Simulation summary

tetragonal La2IrAu3Ga4 in No. 115 by BEEF-vdW → DOS within ~0.4 eV of E_F 0.583 states/eV per atom